DFT results

* Rb3ThPu2S6 (space group C2/m, monoclinic): r2SCAN+rVV10 plasma energy 0.65 eV, rms electron group velocity at E_F 0.83 ×10⁵ m/s, product of electrical resistivity ρ and carrier mean free path λ 112 ×10⁻¹⁶ Ω m², smallest principal plasma frequency 0.36 eV, ω_p,max 0.81 eV, resistivity × MFP along the best axis 66.2 ×10⁻¹⁶ Ω m²
* Ti4Ni5Cu (space group P4/mmm, tetragonal): DFT (r2SCAN) plasma energy 4.02 eV, rms electron group velocity at E_F 3.26 ×10⁵ m/s, product of electrical resistivity ρ and carrier mean free path λ 10.2 ×10⁻¹⁶ Ω m², smallest principal plasma frequency 2.43 eV, ω_p,max 4.61 eV, resistivity × MFP along the best axis 7.69 ×10⁻¹⁶ Ω m²
* V4CrAl (space group C2/m, monoclinic): DFT (r2SCAN) plasma energy 1.95 eV, rms electron group velocity at E_F 1.74 ×10⁵ m/s, product of electrical resistivity ρ and carrier mean free path λ 24.4 ×10⁻¹⁶ Ω m², smallest principal plasma frequency 1.70 eV, ω_p,max 2.36 eV, resistivity × MFP along the best axis 17.6 ×10⁻¹⁶ Ω m²
* ZrTaGe2Sb2 (space group P4mm, tetragonal): DFT (r2SCAN) plasma energy 3.18 eV, rms electron group velocity at E_F 5.25 ×10⁵ m/s, product of electrical resistivity ρ and carrier mean free path λ 28.6 ×10⁻¹⁶ Ω m², smallest principal plasma frequency 1.62 eV, ω_p,max 3.72 eV, resistivity × MFP along the best axis 21.6 ×10⁻¹⁶ Ω m²
* Ba2Pd5Ge4 (space group Fmmm, orthorhombic): DFT (r2SCAN) plasma energy 3.81 eV, rms electron group velocity at E_F 4.93 ×10⁵ m/s, product of electrical resistivity ρ and carrier mean free path λ 17.4 ×10⁻¹⁶ Ω m², smallest principal plasma frequency 3.29 eV, ω_p,max 4.15 eV, resistivity × MFP along the best axis 15.3 ×10⁻¹⁶ Ω m²
* ZrNiBC (space group P4/nmm): DFT (r2SCAN) plasma energy 4.63 eV, rms electron group velocity at E_F 4.26 ×10⁵ m/s, product of electrical resistivity ρ and carrier mean free path λ 10.7 ×10⁻¹⁶ Ω m², smallest principal plasma frequency 4.09 eV, ω_p,max 5.55 eV, resistivity × MFP along the best axis 8.18 ×10⁻¹⁶ Ω m²
* Ag5Au2Bi (space group Immm, orthorhombic): DFT (r2SCAN) plasma energy 6.31 eV, rms electron group velocity at E_F 10.0 ×10⁵ m/s, product of electrical resistivity ρ and carrier mean free path λ 13.1 ×10⁻¹⁶ Ω m², smallest principal plasma frequency 6.01 eV, ω_p,max 6.49 eV, resistivity × MFP along the best axis 12.8 ×10⁻¹⁶ Ω m²
* AgZnAl14 (space group Amm2, orthorhombic): DFT (r2SCAN) plasma energy 7.65 eV, rms electron group velocity at E_F 9.87 ×10⁵ m/s, product of electrical resistivity ρ and carrier mean free path λ 8.84 ×10⁻¹⁶ Ω m², smallest principal plasma frequency 7.25 eV, ω_p,max 7.98 eV, resistivity × MFP along the best axis 8.39 ×10⁻¹⁶ Ω m²
* Ag5ZnAl6 (space group C2/m): DFT (r2SCAN) plasma energy 7.18 eV, rms electron group velocity at E_F 10.2 ×10⁵ m/s, product of electrical resistivity ρ and carrier mean free path λ 10.3 ×10⁻¹⁶ Ω m², smallest principal plasma frequency 6.13 eV, ω_p,max 7.84 eV, resistivity × MFP along the best axis 8.56 ×10⁻¹⁶ Ω m²
* Ca3InBi2N (space group Immm, orthorhombic): r2SCAN+rVV10 plasma energy 1.51 eV, rms electron group velocity at E_F 4.78 ×10⁵ m/s, product of electrical resistivity ρ and carrier mean free path λ 109 ×10⁻¹⁶ Ω m², smallest principal plasma frequency 1.24 eV, ω_p,max 1.71 eV, resistivity × MFP along the best axis 87.5 ×10⁻¹⁶ Ω m²
* Ba2Zn4InGe3 (space group P-4m2, tetragonal): DFT (r2SCAN) plasma energy 4.00 eV, rms electron group velocity at E_F 7.66 ×10⁵ m/s, product of electrical resistivity ρ and carrier mean free path λ 26.8 ×10⁻¹⁶ Ω m², smallest principal plasma frequency 1.42 eV, ω_p,max 4.79 eV, resistivity × MFP along the best axis 19.3 ×10⁻¹⁶ Ω m²
* Ge2VSe4 (space group R-3m, rhombohedral): r2SCAN+rVV10 plasma energy 2.08 eV, rms electron group velocity at E_F 3.47 ×10⁵ m/s, product of electrical resistivity ρ and carrier mean free path λ 41.3 ×10⁻¹⁶ Ω m², smallest principal plasma frequency 0.43 eV, ω_p,max 2.53 eV, resistivity × MFP along the best axis 27.9 ×10⁻¹⁶ Ω m²
* Sc6Rh5Ag (space group Immm, orthorhombic): DFT (r2SCAN) plasma energy 4.23 eV, rms electron group velocity at E_F 4.83 ×10⁵ m/s, product of electrical resistivity ρ and carrier mean free path λ 14.2 ×10⁻¹⁶ Ω m², smallest principal plasma frequency 3.30 eV, ω_p,max 4.66 eV, resistivity × MFP along the best axis 12.4 ×10⁻¹⁶ Ω m²
* La2Ir4InSn3 (space group P-4m2, tetragonal): DFT (r2SCAN) plasma energy 3.64 eV, rms electron group velocity at E_F 4.01 ×10⁵ m/s, product of electrical resistivity ρ and carrier mean free path λ 16.3 ×10⁻¹⁶ Ω m², smallest principal plasma frequency 2.83 eV, ω_p,max 3.98 eV, resistivity × MFP along the best axis 14.1 ×10⁻¹⁶ Ω m²
* Sr4Al3Sn (space group Pmm2, orthorhombic): DFT (r2SCAN) plasma energy 2.32 eV, rms electron group velocity at E_F 3.44 ×10⁵ m/s, product of electrical resistivity ρ and carrier mean free path λ 33.8 ×10⁻¹⁶ Ω m², smallest principal plasma frequency 1.23 eV, ω_p,max 2.81 eV, resistivity × MFP along the best axis 25.1 ×10⁻¹⁶ Ω m²
* Ba2Sr6Au (space group Fm-3m): DFT (r2SCAN) plasma energy 1.64 eV, rms electron group velocity at E_F 2.11 ×10⁵ m/s, product of electrical resistivity ρ and carrier mean free path λ 43.4 ×10⁻¹⁶ Ω m²
* La3Co4Ge4 (space group C2/m, monoclinic): DFT (r2SCAN) plasma energy 1.72 eV, rms electron group velocity at E_F 2.36 ×10⁵ m/s, product of electrical resistivity ρ and carrier mean free path λ 41.5 ×10⁻¹⁶ Ω m², smallest principal plasma frequency 0.98 eV, ω_p,max 2.46 eV, resistivity × MFP along the best axis 21.2 ×10⁻¹⁶ Ω m²
* CaMg4Pd (space group Pmma, orthorhombic): DFT (r2SCAN) plasma energy 5.10 eV, rms electron group velocity at E_F 7.02 ×10⁵ m/s, product of electrical resistivity ρ and carrier mean free path λ 14.0 ×10⁻¹⁶ Ω m², smallest principal plasma frequency 4.58 eV, ω_p,max 5.47 eV, resistivity × MFP along the best axis 12.6 ×10⁻¹⁶ Ω m²
* Y2Ni3Si2 (space group C2/m, monoclinic): DFT (r2SCAN) plasma energy 3.83 eV, rms electron group velocity at E_F 3.73 ×10⁵ m/s, product of electrical resistivity ρ and carrier mean free path λ 13.1 ×10⁻¹⁶ Ω m², smallest principal plasma frequency 2.82 eV, ω_p,max 5.13 eV, resistivity × MFP along the best axis 7.59 ×10⁻¹⁶ Ω m²
* Sc6SnP2Se3 (space group C2/m, monoclinic): DFT (r2SCAN) plasma energy 3.30 eV, rms electron group velocity at E_F 4.72 ×10⁵ m/s, product of electrical resistivity ρ and carrier mean free path λ 23.0 ×10⁻¹⁶ Ω m², smallest principal plasma frequency 2.59 eV, ω_p,max 3.64 eV, resistivity × MFP along the best axis 18.7 ×10⁻¹⁶ Ω m²
* alpha-MoB: DFT (r2SCAN) plasma energy 5.56 eV, rms electron group velocity at E_F 6.32 ×10⁵ m/s, product of electrical resistivity ρ and carrier mean free path λ 10.5 ×10⁻¹⁶ Ω m², smallest principal plasma frequency 4.78 eV, ω_p,max 5.92 eV, resistivity × MFP along the best axis 9.19 ×10⁻¹⁶ Ω m²
* Sr3Au2Al7 (space group R-3m, rhombohedral): DFT (r2SCAN) plasma energy 4.48 eV, rms electron group velocity at E_F 6.30 ×10⁵ m/s, product of electrical resistivity ρ and carrier mean free path λ 16.6 ×10⁻¹⁶ Ω m², smallest principal plasma frequency 3.69 eV, ω_p,max 4.83 eV, resistivity × MFP along the best axis 14.8 ×10⁻¹⁶ Ω m²
* Pd9AuAl2 (space group P4/mmm, tetragonal): DFT (r2SCAN) plasma energy 3.91 eV, rms electron group velocity at E_F 3.37 ×10⁵ m/s, product of electrical resistivity ρ and carrier mean free path λ 13.1 ×10⁻¹⁶ Ω m², smallest principal plasma frequency 3.59 eV, ω_p,max 4.06 eV, resistivity × MFP along the best axis 12.6 ×10⁻¹⁶ Ω m²
* AuSb3S (space group P21/m, monoclinic): r2SCAN+rVV10 plasma energy 2.34 eV, rms electron group velocity at E_F 5.59 ×10⁵ m/s, product of electrical resistivity ρ and carrier mean free path λ 54.3 ×10⁻¹⁶ Ω m², smallest principal plasma frequency 1.34 eV, ω_p,max 3.12 eV, resistivity × MFP along the best axis 32.3 ×10⁻¹⁶ Ω m²
* Ba2Sb (space group Cmcm): r2SCAN+rVV10 plasma energy 1.26 eV, rms electron group velocity at E_F 3.15 ×10⁵ m/s, product of electrical resistivity ρ and carrier mean free path λ 102 ×10⁻¹⁶ Ω m², smallest principal plasma frequency 1.16 eV, ω_p,max 1.31 eV, resistivity × MFP along the best axis 89.5 ×10⁻¹⁶ Ω m²
* LaAg4Au (space group F-43m, cubic): DFT (r2SCAN) plasma energy 2.90 eV, rms electron group velocity at E_F 4.34 ×10⁵ m/s, product of electrical resistivity ρ and carrier mean free path λ 29.1 ×10⁻¹⁶ Ω m²
* ZrTaRu (space group Cmcm, orthorhombic): DFT (r2SCAN) plasma energy 4.53 eV, rms electron group velocity at E_F 5.91 ×10⁵ m/s, product of electrical resistivity ρ and carrier mean free path λ 14.8 ×10⁻¹⁶ Ω m², smallest principal plasma frequency 3.10 eV, ω_p,max 5.36 eV, resistivity × MFP along the best axis 10.9 ×10⁻¹⁶ Ω m²
* YTaGe (space group I4/mmm, tetragonal): DFT (r2SCAN) plasma energy 3.39 eV, rms electron group velocity at E_F 4.13 ×10⁵ m/s, product of electrical resistivity ρ and carrier mean free path λ 19.5 ×10⁻¹⁶ Ω m², smallest principal plasma frequency 1.77 eV, ω_p,max 3.96 eV, resistivity × MFP along the best axis 14.8 ×10⁻¹⁶ Ω m²
* PtRh5Se8 (space group F-43m, cubic): DFT (r2SCAN) plasma energy 2.36 eV, rms electron group velocity at E_F 2.43 ×10⁵ m/s, product of electrical resistivity ρ and carrier mean free path λ 25.1 ×10⁻¹⁶ Ω m²
* Rh2MnSi (space group P4/mmm, tetragonal): DFT (r2SCAN) plasma energy 3.33 eV, rms electron group velocity at E_F 5.48 ×10⁵ m/s, product of electrical resistivity ρ and carrier mean free path λ 25.9 ×10⁻¹⁶ Ω m², smallest principal plasma frequency 3.24 eV, ω_p,max 3.49 eV, resistivity × MFP along the best axis 20.7 ×10⁻¹⁶ Ω m²
* NbWIr6 (space group P4/mmm): DFT (r2SCAN) plasma energy 5.59 eV, rms electron group velocity at E_F 6.73 ×10⁵ m/s, product of electrical resistivity ρ and carrier mean free path λ 11.2 ×10⁻¹⁶ Ω m²
* LaMnSb2 (space group P4/nmm, tetragonal): r2SCAN+rVV10 plasma energy 3.38 eV, rms electron group velocity at E_F 8.74 ×10⁵ m/s, product of electrical resistivity ρ and carrier mean free path λ 42.0 ×10⁻¹⁶ Ω m², smallest principal plasma frequency 0.80 eV, ω_p,max 4.11 eV, resistivity × MFP along the best axis 28.8 ×10⁻¹⁶ Ω m²